Simulation summary

According to HSE06, tetragonal zirconium nitride Zr2N (101) (space group I41/amd) (8.1 Å film) has a work function of 3.0 eV.